Calculated properties

At the r²SCAN level, Pd$_{2}$PtSi$_{4}$Zr (space group Pm) (pressure: 8 GPa) shows a density of states within about 0.2 eV of the Fermi energy of 0.273 states/eV per atom.
At the SCAN level, ZnAl2O4 (space group I4/mmm) shows a calculated band gap E$_{g}$ of 0.00 eV.